1. K2AgVSe4 (Fddd): r2SCAN meta-GGA energy of formation -1.0 eV/atom